DFT results

| Compound | Case | Theory | Remark | Segregation energy E_seg (zero: solute substituting in bulk TiSi2, negative: bound) [eV] |
|---|---|---|---|---|
| Mo-for-Si substitution at the (011) twin interface in TiSi2 with the C54 structure | substitutional on the Si sublattice, 2.0 Å from the grain-boundary plane, coverage 1 atom per 1.13 nm², cell with a shortest and c longest | r²SCAN | not checked against measurements | -0.06 |